Calculations on P substituting for Ni at the coincidence interface of NiAl(110) with Si-terminated 3C-SiC(111) (most stable site, one solute atom per 1.16 nm², matched at 10:14 surface cells, rotated by 10.9°, SiC strained by 1.4% and -0.6%) with r2SCAN (remark: an idealized interface, with no sites tried inside the SiC) yield a shortest P-Si distance from the solute of 2.22 Å, a shortest P-Al distance from the solute of 2.30 Å, a shortest P-Ni distance from the solute of 2.34 Å, a shortest P-C distance from the solute of 3.01 Å, a Bader charge of the phosphorus solute of -1.95 e and a Voronoi volume of the P solute of 14.8 Å^3.